YCl3···Si2H6 precursor complex on the gas-phase silylation pathway to Y(SiH3)Cl2 + SiH3Cl, singlet by PW6B95-D3(BJ)//ωB97X-D3(BJ) (remark: not checked against measurements) -> enthalpy at 298 K relative to the separated reactants -49.7 kJ/mol